RPBE//rev-vdW-DF2 run on EtCp overlayer on the (10-11) face of ruthenium, 0.93 nm² cell (remark: not checked against measurements) finished: mean energy of formation per adsorbate from CH4(g) and H2(g) at 1.1 per nm² = 7.09 eV, mean energy of formation per adsorbate from CH4(g) and H2(g) at 2.2 per nm² = 7.41 eV, mean energy of formation per adsorbate from CH4(g) and H2(g) at 3.2 per nm² = 8.05 eV